reaction 2/7 Mo5Si3(s) + Si2H6(g) → 10/7 MoSi2(s) + 3 H2(g)
functional: optB88-vdW//rev-vdW-DF2
remark: not checked against measurements
electronic reaction energy ΔEr: -1.24 eV
Gibbs reaction energy at 200 °C, all gases at 1 bar each: -2.17 eV
Gibbs reaction energy at 300 °C, all gases at 1 bar each: -2.34 eV
Gibbs reaction energy at 400 °C, all gases at 1 bar each: -2.52 eV

bare Al(111), ordered monolayer of the carboxylic acid C13H10O2 (R-COOH → RCOO* + ½ H2, R = biphenyl-4-yl)
functional: r2SCAN+rVV10 on rev-vdW-DF2 geometries
remark: not checked against measurements; a thicker slab binds a little more weakly; a small difference, which magnifies errors
reaction energy per additional molecule as coverage goes from 3.63 to 4.15 nm⁻² (negative if favourable): -2.5 eV
reaction energy per additional molecule as coverage goes from 4.15 to 4.84 nm⁻² (negative if favourable): -3.0 eV

decomposition of SiHCl3* to SiHCl2* + Cl* on Co/Si-terminated CoSi(100) preloaded with 1.9 (EtCp)/nm², 1.56 nm² surface supercell
functional: r2SCAN+rVV10//rev-vdW-DF2
remark: the same calculation in rev-vdW-DF2 missed its lab check on clean surfaces' barriers; DFT didn't follow the whole path; the slab's lower magnetic state isn't used
Ea,rev (from separately adsorbed products): 1.59 eV

amorphous SiO2 layer between (110)-oriented tungsten electrodes with an additional 1.8 oxygen atoms per square nanometre, O atom (bonded to 1 Si at 1.66 Å and 3 W at 2.12 to 2.34 Å; 2.8 Å from the defect's centre; 1.5 Å outside the electrode's outer plane) at interstitial O (1.2 Å outside the electrode's outer plane) in a stack
functional: PBEsol ΔSCF on r2SCAN geometries
remark: atoms' shifts narrowly missed their lab check; one small model of the interface; the stack has a lower, rebuilt form; the oxide's binding energies are probably too high
Fermi-level-referenced O 1s binding energy (calibrated with one measured line): 532.11 eV

(110) facet of MgF2, ligand transfer F* + Sn(acac)2 → acac* + SnF(acac), which hands acac to a top Mg atom (originally bonded to 5 F), surface unit cell of 1.58 nm²
functional: HSE06-D3(BJ)//r2SCAN+rVV10
remark: r2SCAN+rVV10 missed its lab check on barriers; a lower path may exist; crowded by its periodic images; the saddle may be that of another motion
Ea from an intermediate: 0.89 eV
transition-state energy relative to the separated reactants: -0.93 eV
reverse barrier height referenced to an intermediate: 0.37 eV

elementary step BH2OC(CH3)(CHC(CH3)(O))* → BHOC(CH3)(CHC(CH3)(O))* + H* over the Ru(10-15) slab
functional: harmonic transition-state theory on rev-vdW-DF2
remark: this method missed its lab check on barriers; a lower, chelated state may have been missed
log10 kf(200 °C) in s⁻¹: 12.9
log10 kf(300 °C) in s⁻¹: 13.0
log10 kf(400 °C) in s⁻¹: 13.1

gas-phase dissociative ionization e⁻ + Nb(NMe2)2 → Nb(NMe2)⁺ + NMe2 + 2 e⁻
functional: CCSD(T)//ωB97X-D3(BJ)
remark: not checked against measurements
0 K thermochemical limit for the reaction: 9.77 eV

gaseous CoCl2(thf), name: dichloro(tetrahydrofuran)cobalt
functional: binary-encounter-Bethe (BEB) theory on Hartree-Fock orbitals with an ωB97M-V threshold
remark: not checked against measurements
total electron-impact ionization cross section at 10 eV: 0.0327 Å²
total electron-impact ionization cross section at 12 eV: 0.374 Å²
total electron-impact ionization cross section at 15 eV: 2.30 Å²
total electron-impact ionization cross section at 20 eV: 6.27 Å²
total electron-impact ionization cross section at 30 eV: 12.4 Å²
total electron-impact ionization cross section at 50 eV: 17.9 Å²

(0001) face of beta-Si3N4 carrying 6.0 NH2 sites and 6.0 NH sites per nm², band of the C-C stretch of CH2 bonded to C and Si (mixed with the rock of CH3 bonded to C; the higher in wavenumber of 2 such; one mode per cell) at the reacting site after the step N-H* + Si(nPr)Cl3 → N-Si(nPr)Cl2* + HCl, 1.5 nm² supercell
functional: r2SCAN+rVV10
remark: not checked against measurements; the product may have lower forms
infrared intensity I⊥ (per cell, field perpendicular to the surface plane): 0.0 km/mol

SiHCl3 on fluorinated anatase TiO2(101) (5.2 terminal and 5.2 bridging F per nm²), non-dissociative adsorption, θ = 0.86 nm⁻²
functional: HSE06-D3//r2SCAN+rVV10
remark: not checked against measurements
binding energy to the surface (negative if bound): -0.47 eV

amorphous oxide of In and Ga in the atomic ratio 2:1, O atom (bonded to 3 In and 1 Ga at 1.92 to 2.25 Å), non-defective cell, melt-quench realization 7
functional: HSE06 on r2SCAN geometries
remark: such values missed their lab check; a learned potential made the glass
¹⁷O quadrupole coupling C_Q (eQV_zz/h): -1.87 MHz

amorphous oxide with a metal composition of In:Ga:Zn = 2:1:2, Zn atom (bonded to 4 O at 1.96 to 2.05 Å), non-defective cell, melt-quench realization 7
functional: HSE06 on r2SCAN geometries
remark: such values missed their lab check; a learned potential made the glass
zinc-67 quadrupolar coupling C_Q: -16.6 MHz

an O vacancy with added H near the interface of amorphous SiO2 on amorphous InGaZnO4, 5.6 Å into the amorphous SiO2 from interface 2
functional: HSE
remark: one site in one model; not checked against measurements
H binding energy relative to interstitial H 4.1 Å into a-SiO2, positive if bound, EF at the CBM of a-InGaZnO4: -0.07 eV

(100)-oriented Si slab with a 2×1 reconstruction and every dimer atom singly terminated by Cl, one impact of a neutral 25 eV Cl atom, normal incidence, impact parameter 1.91 Å to Si (1.2 Å below the top) and 0.14 Å to another Si (2.5 Å below the top), slab at 0 K, depths below the host's highest atom, negative above it
functional: r2SCAN molecular dynamics
remark: one trajectory, not a mean
instantaneous separation r between the projectile and its nearest neighbour at 33.3 fs: 2.76 angstrom
instantaneous separation r between the projectile and its nearest neighbour at 38.6 fs: 2.34 angstrom
instantaneous separation r between the projectile and its nearest neighbour at 51.7 fs: 1.49 angstrom
instantaneous separation r between the projectile and its nearest neighbour at 90.5 fs: 2.63 angstrom
instantaneous separation r between the projectile and its nearest neighbour at 257.4 fs: 2.36 angstrom
instantaneous separation r between the projectile and its nearest neighbour at 383.4 fs: 2.18 angstrom

Ru hopping along the coincidence-site interface of Cu(111) with Si-terminated cubic 3C-SiC(111), domain-matched at 13:9 surface unit cells, 13.9° twist, SiC carrying strains of -1.4% and -1.4%
functional: GGA-PBEsol
remark: the same calculation in r2SCAN missed its lab check; an idealized interface; may depend on the cell's width
segregation energy referenced to the solute's lowest-energy site in bulk Cu (negative values favor segregation): -0.99 eV

GaAs (F-43m), Ga vacancy at the As-type core of a perfect 60-degree dislocation, Burgers vector 1/2⟨110⟩, line along ⟨110⟩, glide plane (111), core structure: glide set, with a 5/7 ring and a single period, one defect per 16.0 Å of line
functional: r²SCAN
remark: this method missed its lab check in Si; includes the potential of a charged line, which depends on the cell
defect–dislocation binding energy at EF = EV + 0.16 eV, positive for attraction: 2.60 eV
defect–dislocation binding energy at EF = EV + 0.72 eV, positive for attraction: 1.43 eV